Computed values

theta-alumina, N on the O site adjacent to H in an interstitial position, charge -1, spin 1/2, on the O site with 3 Al at a mean 1.83 Å, about Cs symmetry, nucleus: Al with 6 O at 1.78 to 2.03 Å, 4.69 Å from the atom with the most spin | PBEsol on HSE06 geometries (remark: this charge is never the stable one) | quadrupole coupling eQVzz/h of ²⁷Al -7.93 MHz | net spin on the atom (in its Voronoi cell) 0.013 electrons
wurtzite aluminum nitride, Ge on the Al site adjacent to O on the N site, charge +1, spin 1/2, about Cs symmetry, nucleus: Al with 4 N at 1.87 to 1.90 Å, 3.09 Å from the atom with the most spin, mean of 2 alike | r²SCAN on HSE06 geometries (remark: this charge is never the stable one; the sign means little, as η is near 1) | quadrupole coupling eQVzz/h of ²⁷Al -2.96 MHz